Simulation summary

At the optB88-vdW//rev-vdW-DF2 level, the reaction H2* → 2 H* on Ru(0001) precovered with 2.5 acac per nm² (1.59 nm² cell, acac: acetylacetonate) (remark: the same calculation in rev-vdW-DF2 missed its lab check on clean surfaces' barriers; the clean surface's cell may differ in width) shows a change in apparent activation energy relative to the clean surface, both measured from the gas phase of -0.04 eV.
According to RPBE//rev-vdW-DF2, the reaction Ir(EtCp)(cod)* → Ir(cyclo[CCH2CH2CHCHCH2CH2CH])(EtCp)* + H* on Ir(111) precovered with 7.4 O per nm² (1.61 nm² cell, cod: 1,5-cyclooctadiene) (remark: it binds differently on the clean surface) has a change in apparent activation energy relative to the clean surface, both measured from the gas phase of 0.74 eV.
According to RPBE//rev-vdW-DF2, the reaction AlH3(N(CH3)3)* → AlH3* + N(CH3)3* on Al-terminated θ-CuAl2(001) precovered with 1.1 acac per nm² (1.83 nm² cell, acac: acetylacetonate) (remark: only an estimate, as no saddle converged; the clean surface's cell may differ in width) has a change in apparent activation energy relative to the clean surface, both measured from the gas phase of 0.21 eV.
At the rev-vdW-DF2 level, the reaction CH* → C* + H* on Ni/Si-terminated NiSi(111) precovered with 7.8 Si per nm² (1.16 nm² cell) (remark: this method missed its lab check on clean surfaces' barriers) shows a change in apparent activation energy relative to the clean surface, both measured from the gas phase of 0.09 eV.
According to RPBE//rev-vdW-DF2, the dissociation of adsorbed O<sub>2</sub> into 2 O adatoms on Rh(111) with CH<sub>2</sub>CHCH<sub>2</sub> preadsorbed at 3.0 nm⁻² (1.01 nm² cell) (remark: the clean surface's value is doubtful) has a change in apparent activation energy relative to the clean surface, both measured from the gas phase of 0.06 eV.
According to optB88-vdW//rev-vdW-DF2, the step N<sub>2</sub>H<sub>4</sub>* + Br* → NH<sub>2</sub>NH* + HBr* on Mo(110) with a preadsorbed Br coverage of 5.3 nm⁻² (1.12 nm² cell) (remark: the same calculation in rev-vdW-DF2 missed its lab check on clean surfaces' barriers; the layer rearranges into a higher form than its reference, and a lower one may exist; the clean surface's value is doubtful) has a change in apparent activation energy relative to the clean surface, both measured from the gas phase of 0.86 eV.
At the rev-vdW-DF2 level, MoO<sub>2</sub>Cl<sub>2</sub>(ads) → MoOCl<sub>2</sub>(ads) + O(ads) on tetragonal MoSi<sub>2</sub>(112) (Si termination, O precoverage 7.3 nm⁻²) (1.24 nm² cell) (remark: this method missed its lab check on clean surfaces' barriers; the layer has a lower arrangement that the search missed; the surface itself rearranges; may include a further rebuilding of the surface; only an estimate, as no saddle converged; the clean surface's value is doubtful) shows a change in apparent activation energy relative to the clean surface, both measured from the gas phase of -0.51 eV.
According to RPBE//rev-vdW-DF2, the reaction SiH3CH3* → CH3* + SiH3* on Si-terminated IrSi(011) (axes b < a < c) precovered with 3.2 (Cp) per nm² (1.57 nm² cell) (remark: only an estimate, as no saddle converged; the clean surface's cell may differ in width; it binds differently on the clean surface) has a change in apparent activation energy relative to the clean surface, both measured from the gas phase of 1.50 eV.
At the r²SCAN+rVV10//rev-vdW-DF2 level, the reaction AlCl* → Al* + Cl* on Al/Ni-terminated NiAl(110) precovered with 10.7 O per nm² (0.94 nm² cell) (remark: the same calculation in rev-vdW-DF2 missed its lab check on clean surfaces' barriers; the surface itself rearranges; only an estimate, as no saddle converged; the clean surface's value is doubtful) shows a change in apparent activation energy relative to the clean surface, both measured from the gas phase of -1.67 eV.
According to r²SCAN+rVV10//rev-vdW-DF2, the reaction SiH2Cl2* → SiH2Cl* + Cl* on Si-terminated C54-TiSi2(111) precovered with 8.8 Si per nm² (1.36 nm² cell) (remark: the same calculation in rev-vdW-DF2 missed its lab check on clean surfaces' barriers; it binds differently on the clean surface; the clean surface's value is doubtful) has a change in apparent activation energy relative to the clean surface, both measured from the gas phase of 0.79 eV.
At the optB88-vdW//rev-vdW-DF2 level, the reaction SiH4* → SiH3* + H* on Ni-terminated δ-Ni2Si(100) (axes b < a < c) precovered with 1.9 (EtCp) per nm² (1.57 nm² cell) (remark: the same calculation in rev-vdW-DF2 missed its lab check on clean surfaces' barriers; the clean surface's cell may differ in width; the top lies below the separated reactants or products) shows a change in apparent activation energy relative to the clean surface, both measured from the gas phase of 0.20 eV.
At the RPBE//rev-vdW-DF2 level, the reaction CoCp(CO)2* → Co(cyclo[CCHCHCHCH])(CO)2* + H* on Si-terminated CoSi2(111) precovered with 1.3 Co(Cp) per nm² (1.49 nm² cell) (remark: the clean surface's cell may differ in width; it binds differently on the clean surface) shows a change in apparent activation energy relative to the clean surface, both measured from the gas phase of 0.40 eV.
At the RPBE//rev-vdW-DF2 level, the reaction RuO4* → RuO3* + O* on Al-terminated RuAl(100) precovered with 16.7 O per nm² (1.07 nm² cell) (remark: the layer has a lower arrangement that the search missed; the surface itself rearranges; the layer rearranges into a lower form than its reference; a reactant or product has no intact minimum; it binds differently on the clean surface) shows a change in apparent activation energy relative to the clean surface, both measured from the gas phase of 3.52 eV.